First-principles data

With DFT-PBEsol, we obtain for a single Zn adatom on Mg(0001) (remark: the same calculation in r2SCAN+rVV10 missed its lab check on metal adatoms) an adatom binding energy relative to the free atom (negative = bound) of -0.630 eV.
Calculations on an added O atom (bonded to 1 H at 0.96 Å and 1 Si at 1.64 Å with an angle of 119°; 0.4 Å into the amorphous SiO2 from the Si0.75Ge0.25/SiO2 interface at the channel's upper face) at a Si dangling bond (backed by one Ge, one O and one Si) with added OH (charge 0; 0.2 Å into the amorphous SiO2 from the Si0.75Ge0.25/SiO2 interface at the channel's upper face) in a stack of HfO2/SiO2 on Si0.75Ge0.25(001) strained to Si with r²SCAN ΔSCF on HSE06 geometries (remark: atoms' shifts narrowly missed their lab check; one small model of the interface; the alloy is an ordered stand-in) yield an O 1s XPS peak shift on the binding-energy scale, measured from the mean position inside the defect-free amorphous SiO2 covering the top of the channel of -0.52 eV.